Calculated properties

Within r2SCAN meta-GGA, Ar at the Σ17 (530)[001] STGB in bcc Mo (solute on the Mo site 2.5 Å away from the interface plane, boundary area of 0.87 nm² per solute atom) (remark: this method missed its lab check) is found to have a segregation energy from a substitutional site in bulk Mo (negative if bound) of -1.50 eV.